Q: What does RPBE//r²SCAN+rVV10 give for the ligand transfer F* + Al(NMe2)3 → NMe2* + AlF(NMe2)2, which hands NMe2 to the added Al atom (originally bonded to 5 F) on α-AlF<sub>3</sub>(01-12) carrying one AlF<sub>3</sub> adspecies (1.92 nm^2 surface supercell) (remark: not checked against measurements; the product has a lower form)?
A: The reaction energy (from the separated reactants to the separated products) is -0.09 eV.